{"formula": "SiO2(101) surface (α-cristobalite) bearing 4.9 OH/nm² as single silanols", "case": "reaction O-H* + VCl4 → O-VCl3* + HCl (first ligand exchange), periodic surface cell, 1.63 nm²", "xc": "r2SCAN+rVV10", "H-Cl distance at the transition state (a bond that the reaction forms) [Å]": 1.65, "V-O distance at the transition state (a bond that the reaction forms) [Å]": 1.89, "O-H distance at the transition state (a bond that the reaction breaks) [Å]": 1.12, "V-Cl distance at the transition state (a bond that the reaction breaks) [Å]": 3.09, "lower bound on the transition state's imaginary frequency [cm-1]": 82}